{"compound": "methylated amorphous SiO2 (a model of SiOCH), with 2.8 Si-CH3 and 1.4 OH per nm², carrying the product of O-H* + Ru(EtCp)(dmpd) → O-Ru(EtCp)* + Hdmpd", "system": "reaction Ru(EtCp)* + H2 → RuH* + EtCpH, 1.45 nm² cell, gas at 10 Pa", "method": "transition-state theory on r²SCAN+rVV10", "remark": "not checked against measurements; from a constrained structure, not a true saddle; one patch of a glass that a learned potential made; the precursor's own reaction is doubtful; the slab may have a lower form; with estimated vibrations", "log10 A (s⁻¹), reaction from the adsorbed state, 250 °C": 13.1, "lg(k/s⁻¹) for the reaction starting from the adsorbed state, 250 °C": 6.2}
{"compound": "a-Si3N4 surface bearing 4.3 NH2 groups and 4.3 NH groups per nm²", "system": "reaction N-H* + HfCp(NMe2)3 → N-Hf(C5H5)(NMe2)2* + HNMe2 (HfCp(NMe2)3 = (cyclopentadienyl)tris(dimethylamido)hafnium) at a full inhibitor layer of benzenethiol (bound by PhSH + NH2* → C6H5S* + NH3; 3.4 per nm²), cell footprint 1.16 nm², gas pressure set to 10 Pa", "method": "transition-state theory on r²SCAN+rVV10", "remark": "not checked against measurements; from a constrained structure, not a true saddle; its edge-sharing tetrahedra may be unusually reactive; one patch of a glass that a learned potential made; the slab has a lower form; with estimated vibrations", "log10 A (s⁻¹), reaction from the adsorbed state, 250 °C": 11.0, "lg(k/s⁻¹) for the reaction starting from the adsorbed state, 250 °C": -56.9}
{"compound": "bare TiN(100) slab", "system": "reaction [C6H4N3]* + Ru(EtCp)2 → EtCp* + [C6H4N3]Ru(EtCp)* (Ru(EtCp)2 = bis(ethylcyclopentadienyl)ruthenium) at a full inhibitor layer of benzotriazole (bound by benzotriazole → C6H4N3* + ½ H2; 5.0 per nm²), less one molecule per cell,, cell footprint 1.78 nm², gas pressure set to 10 Pa", "method": "transition-state theory on r²SCAN+rVV10", "remark": "not checked against measurements; from a constrained structure, not a true saddle; with estimated vibrations", "log10 A (s⁻¹), reaction from the adsorbed state, 250 °C": 13.5, "lg(k/s⁻¹) for the reaction starting from the adsorbed state, 250 °C": -75.5}
{"compound": "clean Mo(110)", "system": "reaction MoO2Cl2 → MoO2Cl* + Cl* at a full inhibitor layer of hexafluoroacetylacetone (enol) (bound by Hhfac → C5HO2F6* + ½ H2; 2.6 per nm²), less one molecule per cell,, cell footprint 1.54 nm², gas pressure set to 10 Pa", "method": "transition-state theory on r²SCAN+rVV10", "remark": "not checked against measurements; with estimated vibrations", "log10 A (s⁻¹), reaction from the adsorbed state, 400 °C": 13.2, "lg(k/s⁻¹) for the reaction starting from the adsorbed state, 400 °C": 11.9}
{"compound": "a-Al2O3 with a surface OH coverage of 7.2 per nm²", "system": "reaction O-H* + MoCl5 → O-MoCl4* + HCl at a full inhibitor layer of benzotriazole (bound by benzotriazole + OH* → C6H4N3* + H2O; 3.6 per nm²), cell footprint 1.11 nm², gas pressure set to 10 Pa", "method": "transition-state theory on r²SCAN+rVV10", "remark": "not checked against measurements; a structure isn't fully relaxed; from a constrained structure, not a true saddle; one patch of a glass that a learned potential made; the slab has a lower form; with estimated vibrations", "log10 A (s⁻¹), reaction from the adsorbed state, 400 °C": 10.3, "lg(k/s⁻¹) for the reaction starting from the adsorbed state, 400 °C": -19.4}
{"compound": "clean Ru(0001)", "system": "reaction TiCl4 → TiCl3* + Cl* at a full inhibitor layer of acetylacetone (enol) (bound by Hacac → C5H7O2* + ½ H2; 2.5 per nm²), cell footprint 1.57 nm², gas pressure set to 10 Pa", "method": "transition-state theory on r²SCAN+rVV10", "remark": "not checked against measurements; from a constrained structure, not a true saddle; other bonds change too; the inhibitors move aside, over an unknown barrier; the top may be a constrained point on the way into the layer; with estimated vibrations", "log10 A (s⁻¹), reaction from the adsorbed state, 250 °C": 12.1, "lg(k/s⁻¹) for the reaction starting from the adsorbed state, 250 °C": 9.5}
{"compound": "clean W(110)", "system": "reaction Mo(NtBu)2(NMe2)2 → Mo(NtBu)(NMe2)2* + NtBu* (Mo(NtBu)2(NMe2)2 = bis(tert-butylimido)bis(dimethylamido)molybdenum) at a full inhibitor layer of acetylacetone (enol) (bound by Hacac → C5H7O2* + ½ H2; 2.7 per nm²), less one molecule per cell,, cell footprint 1.48 nm², gas pressure set to 10 Pa", "method": "transition-state theory on r²SCAN+rVV10", "remark": "not checked against measurements; the inhibitors move aside, over an unknown barrier; with estimated vibrations", "log10 A (s⁻¹), reaction from the adsorbed state, 250 °C": 13.0, "lg(k/s⁻¹) for the reaction starting from the adsorbed state, 250 °C": -2.8}
{"compound": "a-HfO2 with a surface OH coverage of 6.7 per nm²", "system": "reaction O-H* + Ru(chd)(CO)3 → O-Ru(CO)3(chd·H)* (Ru(chd)(CO)3 = tricarbonyl(1,3-cyclohexadiene)ruthenium), cell footprint 1.19 nm², gas pressure set to 10 Pa", "method": "transition-state theory on r²SCAN+rVV10", "remark": "this method missed its lab check on sticking probabilities; a lower path may exist; one patch of a glass that a learned potential made; with estimated vibrations", "log10 A (s⁻¹), reaction from the adsorbed state, 250 °C": 12.8, "lg(k/s⁻¹) for the reaction starting from the adsorbed state, 250 °C": -8.8}